Sc2O2Se [P-3m1], -3% uniaxial strain along [0001], other dimensions held by rVV10 => strain energy 9.826 meV per atom, applied uniaxial stress (σ > 0 for tension) -7.129 GPa
ScIn3O6 [P-6m2] by SevenNet-l3i5 (machine-learned potential) => C44 57.08 GPa, VRH Poisson's ratio 0.340, longitudinal wave velocity of the polycrystalline aggregate 5.996 km/s, vt (polycrystal) 2.955 km/s, elastic-constant Debye temperature TD 413.3 K
HfTi2Zn [P4/mmm] by PBEsol => frequency of the lowest Γ-point optical mode (negative values denote imaginary frequencies) 111.9 cm-1, basal-plane resistivity due to electron-phonon scattering at 300 K 36.34 μΩ·cm, ρc (phonon-limited, 300 K) 82.38 μΩ·cm, dimensionless electron–phonon coupling λel-ph 0.622, electron mean free path at 300 K 2.324 nm
MgLaNi4 [F-43m] by HSE06 => DOS near EF (about ±0.2 eV) 0.466 states/eV per atom
Zr2Ir [I4/mcm], +3% shear strain between [100] and [001] by PBEsol => DOS near EF (about ±0.2 eV) 1.198 states/eV per atom, strain energy 1.863 meV per atom, shear stress component 1.021 GPa
CaCuSiGe2 [I4mm] by r2SCAN => cell volume per atom 18.2 Å^3/atom
ordered RbMgAs0.5Sb0.5 [P4mm] by N12 => bulk modulus B 20 GPa
YZnPO [P4/nmm] by HSE06 (remark: doubtful: it includes the strain energy of another functional's geometry) => enthalpy of formation -2.00 eV per atom
LaHfNi2Ge2 [P-3m1] by PBEsol => basal-plane ρλ 18.97 10⁻¹⁶ Ω m², c-axis resistivity–mean free path product 15.22 10⁻¹⁶ Ω m², VRH Poisson's ratio 0.272, longitudinal wave velocity of the polycrystalline aggregate 4.792 km/s, vt (polycrystal) 2.680 km/s, elastic-constant Debye temperature TD 340.6 K
BaSr3Cu2O4Se2 [I4mm] by LDA+U => DOS near EF (about ±0.4 eV) 0.343 states/eV per atom
TiAgAl3 [P3m1] by HSE06 => frequency of the lowest Γ-point optical mode (negative values denote imaginary frequencies) 125.5 cm-1
In2SSe2 [Cm] by r2SCAN => orientationally averaged effective hole mass (harmonic average) 0.991 m_e
SnPbGe2 [P3m1] by r2SCAN => DOS near EF (about ±0.4 eV) 0.099 states/eV per atom
MgAl4As4Se [R3m] by PBEsol => enthalpy of formation -0.57 eV per atom
BeZn3S2Se2 [Pm] by HSE06+BSE => RI at 589 nm (incl. excitons) 2.644
Ca4ZnCuO6 [C2/m] by SevenNet-l3i5 (machine-learned potential) (remark: without LO-TO splitting) => highest optical phonon frequency at Γ 635 cm-1
Sc2HfO [Cmmm] by r2SCAN+rVV10 => enthalpy of formation -1.59 eV per atom
β-BaZrF6, +3% biaxial strain in the (001) plane, other dimensions held by DD-r2SCANH => theoretical band gap 11.75 eV
RhCu2Ga [P4/mmm], +3% uniaxial strain along [110] by r2SCAN (remark: doubtful) => c-axis length 3.855 Å
K2Na2PbO4 [C2/m] by r2SCAN => theoretical minimum vertical band gap 1.474 eV
ReAlPb [P4/nmm] by AM05 => DOS near EF (about ±0.2 eV) 0.627 states/eV per atom
Zr2Ag [Immm] by PET-OMat-S (machine-learned potential) => enthalpy of formation -0.12 eV per atom
InAl2P2Sb [P3m1], +3.6% biaxial strain in the (0001) plane by PBEsol => DOS near EF (about ±0.2 eV) 0.073 states/eV per atom, strain energy 21.10 meV per atom, average in-plane normal stress (+ tensile, − compressive) 3.823 GPa
TiNbGe [Ima2] by HSE06 (remark: doubtful: it includes the strain energy of another functional's geometry) => enthalpy of formation -0.59 eV per atom
Si7C [Amm2] by HSEsol (remark: without LO-TO splitting) => highest optical phonon frequency at Γ 660 cm-1
Sc6Sn2O [P-3m1] by MACE-MPA-0 (machine-learned potential) (remark: without LO-TO splitting) => highest optical phonon frequency at Γ 368 cm-1
tetragonal Mn3Ga, +2% uniaxial strain along [001] by r2SCAN => frequency of the lowest Γ-point optical mode (negative values denote imaginary frequencies) 177.8 cm-1
Ag2CdGeSe3Te [Cm] by r2SCAN => frequency of the lowest Γ-point optical mode (negative values denote imaginary frequencies) 24.41 cm-1
Hf3RuCN3 [Pm-3m] by MACE-MPA-0 (machine-learned potential) => bulk modulus B 257 GPa
LaLuO3 [P63/mmc] by PBEsol => bulk modulus B 139 GPa
KNa2TlCl4 [P2/m] by PBEsol+D3(BJ) => theoretical band gap 3.58 eV
ZnP2Te [R3m] by SCAN+rVV10 => cell volume per atom 21.5 Å^3/atom